Calculated properties

Calculations on the (001) face of nickel (Ni) (d$_{slab}$ = 15.6 Å) with PBEsol yield a surface energy of 2.67 J/m². When Ni (Fm-3m) is measured, the mean surface energy is 2.28 J/m². With LDA, we obtain for a neutral Zr-on-Ba antisite in Ba2ZrSnO6 (Fm-3m) (40-atom cell, from the pure elements) (remark: doubtful: it includes the strain energy of another functional's geometry) an E$_f$ of 4.60 eV. Calculations on orthorhombic Al1 Mn2 Sb1 Y2 (Amm2) with r2SCAN yield a DOS within ~0.2 eV of E$_F$ of 0.511 states/eV per atom, a spin polarization around the Fermi energy of -28.94 % and a maximum atom-resolved spin moment of 3.618 Bohr magnetons. Calculations on the tetragonal C2 Ta1 Ti1(110) surface (P4/mmm) (d$_{slab}$ = 6.6 Å) with PET-OMAD-S (machine-learned potential) yield a surface energy of 1.88 J/m². With PBE, we obtain for the tetragonal N2 Sc1 Y1(110) surface (P4/mmm) (d$_{slab}$ = 7.1 Å) an IP of 3.15 eV. Calculations on the tetragonal As2 In3 N1(100) surface (I-4m2) (d$_{slab}$ = 8.1 Å) with PET-MAD-S 1.6 (machine-learned potential) yield a surface energy of 0.56 J/m². With PW91, we obtain for neutral Li at an interstitial site (Li$_\text{i}$) in tetragonal strontium titanium trioxide (SrTiO$_3$) (P4mm) (40-site supercell, all Δμ = 0 relative to the elemental phases) (remark: doubtful: it includes the strain energy of another functional's geometry) an E$_f$ of 0.82 eV. Calculations on MnFe (P4/mmm) with PBE (remark: doubtful) yield a DOS within ~0.2 eV of E$_F$ of 1.518 states/eV per atom and an average electron speed at the Fermi level of 3.244 10⁵ m/s. With PBE+D3(BJ), we obtain for an atomically thin sheet of rhombohedral Sb1 Sc1 Se2 Te1 (R3m) (2-layer stack) (remark: doubtful) an E$_{vac}$ − E$_F$ of 5.55 eV. With PBEsol, we obtain for As substituting for Te (site 3 of 6) in a sheet of BiSb3Te6 (1 in 18) a ΔE$_{sub}$ of 0.69 eV. Calculations on the (001) surface of orthorhombic-I HfO2 (Pbca) (15.1 Å film) with PBEsol yield an average nearest-neighbor distance ⟨d$_{NN}$⟩ of 2.047 Å, a film thickness t from the outermost nuclear positions of 14.30 Å and a shortest nearest-neighbor distance of 1.943 Å. Calculations on neutral Cu at an interstitial site (Cu$_\text{i}$) in monoclinic Ge1 Si5 Sn2 (Pm) (32-site supercell, all Δμ = 0 relative to the elemental phases) with r2SCAN (remark: doubtful: it includes the strain energy of another functional's geometry) yield an E$_f$ of 1.52 eV. Calculations on a neutral Rh vacancy in Nb3Rh (Pm-3n) (32-atom cell, Rh-rich) with PET-OMat-S (machine-learned potential) yield an E$_f$ of 4.10 eV. Calculations on monoclinic Pb6 S5 Se1 (P2/m) with MACE-MPA-0 (machine-learned potential) yield a volume of 27.8 A^3/atom. Calculations on a substitutional Bi impurity at the S site (Bi$_\text{S}$) in wurtzite cadmium monosulfide (1 in every 18 substituted) with PBEsol (remark: doubtful: the moment doesn't fit the electron count, so bands are partly filled on this k-mesh) yield a calculated widest gap in the density of states around E$_F$ of 0.243 eV and a calculated electronic gap between occupied and empty levels of 0.000 eV. Experimentally, undoped CdS (P63mc) has a band gap of 2.4 eV (bulk). With MACE-MPA-0+D3(BJ) (machine-learned potential), we obtain for the monoclinic Al1 Ga3 N4(010) surface (Cm) (d$_{slab}$ = 6.3 Å) a surface energy of 2.08 J/m².